{"compound": "In₄SnGe₃Bi₄", "space_group": "Cm", "method": "GGA-PBEsol", "average distance from Sn to its 12 nearest neighbors [Å]": 3.320, "average distance from Ge to its 12 nearest neighbors [Å]": 3.257}